First-principles data

We ran r²SCAN+rVV10 on monolayer SiSe (SnS type) (second-lowest form kept from a search in a 2×2 cell, on the polar form's lattice, space group P21/m) (remark: not checked against measurements; the gap closes away from the polar form, so it's sensitive to the k-mesh; the gap closes, so it's sensitive to the k-mesh; only roughly relaxed, and may have returned to the polar or another known form) and found that its energy referenced to the polar state is -526.00 meV per 4-atom cell.
When a single layer of SnS-type SnSiSeTe with Si and Te in the upper sublayer and Sn and Se in the lower sublayer (in a form that is relaxed from a start with the two planes slid opposite ways, and the metals close together between the chalcogens, on the polar form's lattice) is calculated with LDA (remark: not checked against measurements; the gap closes, so it's sensitive to the k-mesh), the energy referenced to the polar state is -6.79 meV per 4-atom cell.
When monolayer GeTe (SnS type) (in a form with the cell's two metals shifted opposite ways, on the polar form's lattice) is calculated with r²SCAN+rVV10 (remark: not checked against measurements; the gap closes, so it's sensitive to the k-mesh), the energy referenced to the polar state is 116.67 meV per 4-atom cell.
We ran PBEsol on an SnS-type monolayer of SnTe (at +2% strain along the armchair axis with the other axis held, in a form that is relaxed from a start with the two planes slid opposite ways, and the metals close together between the chalcogens, on the polar form's lattice) (remark: not checked against measurements) and found that its energy referenced to the polar state is 220.74 meV per 4-atom cell.